Crystal & Space group & System & Method & Remark & Formation enthalpy [eV] \\
\hline
Ru$_6$V$_5$Si & Cmmm & neutral vacant vanadium site ($\mathrm{Va_{V}}$) (next to 8 Ru and 6 V), 36-atom cell, from the pure elements & GGA-PBEsol & - & 1.53 \\
Y3Ni8Ga & Cm & neutral Ga-on-Y antisite (next to 1 Ga, 12 Ni and 3 Y), 36-atom cell, from the pure elements & SG4 & doubtful: it includes the strain energy of another functional's geometry & 0.72 \\
Zn$_3$AuSr$_4$ & Pmm2 & neutral vacant zinc site ($\mathrm{Va_{Zn}}$) (site 3 of 3), 32-atom cell, from the pure elements & r²SCAN & - & 0.69 \\
TaZr$_2$Hf$_2$S$_{10}$ & P$\bar{3}$m1 & neutral vacant zirconium site ($\mathrm{Va_{Zr}}$), 45-atom cell, from the pure elements & SevenNet-0 (machine-learned potential) & doubtful: it includes the strain energy of another functional's geometry & 8.51 \\
Zr5Sb3 & P63/mcm & neutral Sb-on-Zr antisite (8-fold site), 48-atom cell, Sb-rich & r²SCAN & - & 1.43 \\
Zn$_3$MgSe$_4$ & P$\bar{4}$3m & neutral vacant selenium site ($\mathrm{Va_{Se}}$), 32-atom cell, from the pure elements & PET-OMat-S (machine-learned potential) & - & 3.51 \\
NiSe$_2$ & - & neutral nickel-on-selenium antisite ($\mathrm{Ni_{Se}}$) in a sheet, 36-atom cell, Se-rich & r²SCAN & - & 2.55 \\
Ge$_4$Si$_{11}$C & Cm & neutral vacant silicon site ($\mathrm{Va_{Si}}$) (site 5 of 11), 32-atom cell, from the pure elements & GGA-PBEsol & - & 2.54 \\
GaZr$_2$Sb$_3$ & P$\bar{4}$m2 & neutral zirconium-on-antimony antisite ($\mathrm{Zr_{Sb}}$) (9-fold site), 24-atom cell, from the pure elements & optB88-vdW & doubtful: it includes the strain energy of another functional's geometry & 2.49 \\
CoRh$_3$La$_8$ & R$\bar{3}$m & neutral cobalt-on-rhodium antisite ($\mathrm{Co_{Rh}}$), 24-atom cell, from the pure elements & HSE & doubtful: it includes the strain energy of another functional's geometry & 2.42 \\
SnAgBa & P4/nmm & neutral vacant barium site ($\mathrm{Va_{Ba}}$), 24-atom cell, from the pure elements & PET-MAD-S 1.6 (machine-learned potential) & - & 2.99 \\
AlAg$_2$NaF$_6$ & R$\bar{3}$ & neutral lithium interstitial defect ($\mathrm{Li_{i}}$), 30-atom cell, from the pure elements & GGA-PBEsol & - & -0.79 \\